Calculated properties

| compound | symmetry | method | computed onset–gap separation (E_onset − E_gap) [eV] | energy at which direct absorption first reaches 10 per micrometre [eV] | direct-transition absorption coefficient α(589 nm) [per μm] | ideal solar cell efficiency for a 0.5 μm thick absorber with direct absorption only [%] |
|---|---|---|---|---|---|---|
| Sc2VTe4 | Cm | r2SCAN+rVV10 shifted to the HSE06 gap | 0.10 | 1.50 | 26 | 27.5 |
| monoclinic LiFe2Cl6 | #5 | r2SCAN+U+rVV10 shifted to the HSE06 gap | 0.07 | 3.28 | 0.90 | 10.7 |
| monoclinic Gd4ZrO4Se4 | #12 | r2SCAN shifted to the HSE06 gap | 0.10 | 2.17 | 7.0 | 23.5 |
| triclinic La3MgTi4O12 | #1 | r2SCAN+U shifted to the HSE06 gap | 0.26 | 1.86 | 17 | 23.1 |
| trigonal CsAgSnBr6 | #149 | r2SCAN+rVV10 shifted to the HSE06 gap | 0.21 | 3.96 | 0.00 | 4.6 |
| triclinic Ag2ZrSe3 | #1 | r2SCAN shifted to the HSE06 gap | 0.32 | 1.98 | 15 | 22.2 |
| Ba2PoO | P4/nmm | r2SCAN+rVV10 shifted to the HSE06 gap | 0.20 | 3.32 | 0.00 | 9.6 |
| rhombohedral GdH2Br | #166 | r2SCAN+rVV10 shifted to the HSE06 gap | 0.45 | 3.39 | 0.00 | 4.4 |
| orthorhombic NaAgPdSe2 | #36 | r2SCAN shifted to the HSE06 gap | 0.88 | 1.78 | 48 | 7.4 |
| Ba2CeCdS5 | Cmc21 | r2SCAN+rVV10 shifted to the HSE06 gap | 0.44 | 2.77 | 0.00 | 12.7 |
| monoclinic LiPbGdSe3 | #12 | r2SCAN+rVV10 shifted to the HSE06 gap | 0.41 | 2.88 | 0.32 | 14.5 |
| Ba5Bi2O2 | C2/m | r2SCAN+rVV10 shifted to the HSE06 gap | 0.07 | 1.92 | 17 | 29.6 |
| monoclinic Tl2YBiSe4 | #10 | r2SCAN+rVV10 shifted to the HSE06 gap | 0.81 | 2.33 | 6.7 | 13.0 |
| triclinic C10H14ClMnN5O5 | #2 | r2SCAN+rVV10 shifted to the HSE06 gap | 0.01 | 3.51 | 0.00 | 8.5 |
| triclinic CsPBr3 | #2 | r2SCAN+rVV10 shifted to the HSE06 gap | 0.04 | 3.40 | 0.00 | 9.3 |
| K6MnTe4 | P63mc | r2SCAN+rVV10 shifted to the HSE06 gap | 0.12 | 3.68 | 0.00 | 9.7 |
| monoclinic CaTiW(PO4)3 | #9 | r2SCAN+U shifted to the HSE06 gap | 0.34 | 4.48 | 1.8 | 10.6 |
| orthorhombic RuTe2 | - | r2SCAN shifted to the HSE06 gap | 0.65 | 1.83 | 20 | 15.4 |
| Rb2CdO2 | Pbcn | r2SCAN shifted to the HSE06 gap | 0.11 | 3.71 | 0.00 | 7.2 |
| orthorhombic RbCuZrSe2S | #63 | r2SCAN shifted to the HSE06 gap | 0.04 | 2.18 | 8.4 | 31.6 |
| monoclinic NaCa2MnBr8 | #10 | r2SCAN+U+rVV10 shifted to the HSE06 gap | 0.09 | 1.52 | 6.0 | 28.4 |
| monoclinic FrLiPbS2 | #12 | r2SCAN+rVV10 shifted to the HSE06 gap | 0.11 | 3.40 | 0.00 | 10.2 |
| monoclinic K3CrS3 | #12 | r2SCAN+rVV10 shifted to the HSE06 gap | 0.01 | 1.25 | 1.3 | 28.1 |
| tetragonal Cd5OS4 | #119 | r2SCAN shifted to the HSE06 gap | 0.02 | 3.12 | 5.2 | 27.3 |